Calculated properties

According to r2SCAN+rVV10, a slab model of the tetragonal Hf0.5Zr0.5O2 (001) surface (P42/nmc, free-standing, 6 cation layers) (alternating Hf/Zr planes, 2 F substituting for each of 2 O per 26 Å² per side, indexed to a 3.6 × 3.6 × 5.2 Å cell) (remark: not checked against measurements; it may have no barrier to the lower form; only metastable) has an average bond length of fluorine bonded to 3 cations within the film of 2.23 angstrom and a film-interior average Bader charge of fluorine bonded to 3 cations of -0.80 e.